Calculated properties

ordered Fe5Ga0.5Al2.5 in I422 by r2SCAN (remark: the magnetic order is undecided) -> net moment 1.49 μB per atom